First-principles data

- zinc-blende GaAs (F-43m), Si on As's site next to Si on Ga's site, charge 0, atom: As with 1 Si at 2.40 Å and 3 Ga at 2.48 to 2.49 Å, 2.4 Å from the defect: HSE06 ΔSCF on r2SCAN geometries (remark: such values missed their lab check; one k-point can split like atoms by about 0.3 eV) core-level As 3d binding-energy shift (relative to the perfect crystal) 0.32 eV
- CuAu-I ordered InGaAs2 (P-4m2), Si on In's site next to a vacancy of In, In and Ga in alternate (001) planes (the real alloy is mostly random), charge -2, atom: As with 1 Si at 2.39 Å and 2 Ga at 2.51 to 2.52 Å, 2.4 Å from the defect: HSE06 ΔSCF on r2SCAN geometries (remark: such values missed their lab check; one k-point can split like atoms by about 0.3 eV) core-level As 3d binding-energy shift (relative to the perfect crystal) -0.52 eV
- zinc-blende AlAs (F$\bar{4}$3m), $\mathrm{Te_{As}}$, charge +1, atom: As with 4 Al at 2.43 to 2.46 Å, 4.1 Å from the defect: PBEsol ΔSCF on r2SCAN geometries (remark: such values missed their lab check; one k-point can split like atoms by about 0.3 eV) core-level As 3d binding-energy shift (relative to the perfect crystal) 0.33 eV
- cubic BAs (F$\bar{4}$3m), $\mathrm{As_{B}}$–$\mathrm{Be_{B}}$ pair, charge -1, atom: As with 3 B at 2.05 to 2.06 Å and 1 Be at 2.13 Å, 2.1 Å from the defect: HSE06 ΔSCF on r2SCAN geometries (remark: such values missed their lab check; one k-point can split like atoms by about 0.3 eV) core-level As 3d binding-energy shift (relative to the perfect crystal) -0.94 eV
- pseudomorphic Al$_{0.25}$Ga$_{0.75}$As/GaAs(001), As atom (bonded to 1 Al at 2.42 Å and 3 Ga at 2.45 to 2.49 Å; 4.1 Å from the defect's centre; 4.9 Å into the Al0.25Ga0.75As from the interface) at Ga on As's site (charge -2; 5.0 Å into the Al0.25Ga0.75As from the interface) in a stack: HSE06 ΔSCF (remark: atoms' shifts narrowly missed their lab check; one small model of the interface; the alloy is an ordered stand-in) core-level As 3d binding-energy shift (relative to the same atom without the defect) -0.64 eV
- Al$_{2}$O$_{3}$-covered, cation-terminated In$_{0.5}$Ga$_{0.5}$As(001), As atom (bonded to 1 Si at 2.52 Å, 1 Ga at 2.59 Å and 2 In at 2.63 to 2.67 Å; bonded to the added Si; 1.9 Å into the In0.5Ga0.5As from the interface) at a Ga dangling bond (backed by two As and one O) with Si in place of the Ga (charge +1; spin moment 1 μB; 0.5 Å into the In0.5Ga0.5As from the interface) in a stack: HSE06 ΔSCF (remark: atoms' shifts narrowly missed their lab check; one small model of the interface; the alloy is an ordered stand-in; the mean of any spin-split line; the defect has rebonded away from its first site) core-level As 3d binding-energy shift (relative to the mean line inside the In0.5Ga0.5As without the defect) 0.67 eV